First-principles data

formula & space group & system & theory & remark & result & measured \\
\hline
Na2SiS3 & Cmc21 & - & r²SCAN & - & volume 23.9 Å3/atom & - \\
AgO6UV & P21/c & - & r²SCAN & - & heat of formation -2.48 eV per atom & - \\
In2O7Pt2 & Fd-3m & (110)-oriented surface & r2SCAN+U & - & ionization potential 6.17 eV & - \\
Cd2HoNaO4 & Cmmm & - & r²SCAN & - & shallow-donor binding energy in the hydrogenic effective-mass approximation 15.0 meV; aB* of a hydrogen-like donor 30.7 Å; effective static dielectric constant seen by a point charge 15.6 & - \\
Cd2SnGeP4 & I-4 & interstitial H & r²SCAN & may include the filling of a band & binding energy for single-H insertion -1.42 eV & - \\
rock-salt manganese(II) oxide & - & - & HSE06 & - & computed minimum direct energy gap 3.61 eV; ρ_calc 5.43 g/cc; formation energy ΔEcp relative to the most competing phases 28 meV/atom & density = 5.4 g/cm³ (manganosite) \\
SSi3Zr2 & Cmcm & (010)-oriented surface & r²SCAN & - & surface energy σ 0.48 J/m2 & - \\
barium copper sulfur fluoride & P4/nmm & - & HSE06 & - & heat of formation -2.24 eV per atom & - \\